* Ca3La3As2PS3 (space group Cm): AM05 calculated band gap 0.57 eV
* antiperovskite La₃AlC: HSE06 density of states within about 0.2 eV of the Fermi level 0.451 states/eV per atom
* ZrPd3Si2 (space group P6/mmm): HSE06 lowest optical phonon at the zone centre (negative if imaginary) -78.61 cm⁻¹
* Zr2Pt (space group Immm): WC density of states within about 0.4 eV of the Fermi level 0.639 states/eV per atom
* GeSi2 (space group P-3m1), +3% biaxial strain in the (0001) plane, other dimensions held: HSE06 calculated band gap 1.04 eV
* Au2CdSiSeTe3 (space group Cm): PBEsol (remark: without LO-TO splitting) top optical phonon 354 cm-1
* ZnCd2HgS4 (space group P-42m): PBEsol energy of formation -0.57 eV/atom
* Li2CdSiS3Te (space group Cm): MS1 volume 22.8 Å³/atom
* YNb2Ru3 (space group P4/mmm): HSE06 density of states within about 0.4 eV of the Fermi level 0.487 states/eV per atom
* BaSrCaF₆ (space group No. 44): SevenNet-0 (machine-learned potential) shear modulus (Hill average) 24.50 GPa, Young's modulus (Hill average) 64.83 GPa, highest zone-centre vibration of the computed cell 331.1 cm⁻¹, energy of mixing from Ba2CaF6 and Sr2CaF6 in the Immm structure 9.364 meV/atom, Poisson's ratio (Hill average) 0.323, longitudinal speed of sound in a polycrystal 4.780 km/s
* HfSe2Cl2 (space group P-1): RS-DDH calculated band gap 2.75 eV
* Au4Si (space group I-42m), -4.5% uniaxial strain along [110], other dimensions held: PET-OMat-S (machine-learned potential) (remark: without LO-TO splitting) top optical phonon 324 cm-1
* BaLaCuSe₄ (space group No. 107): HSE06 (remark: without LO-TO splitting) top optical phonon 193 cm-1
* Hf₂Nb₂CN₃ (space group No. 65): MACE-MPA-0 (machine-learned potential) volume 11.5 Å³/atom
* W3Mn (space group Cmmm): HSE06 (remark: doubtful; without LO-TO splitting) top optical phonon 247 cm-1
* TiNi₅P (space group No. 123): TPSS (remark: doubtful: it includes the strain energy of another functional's geometry) energy of formation -0.46 eV/atom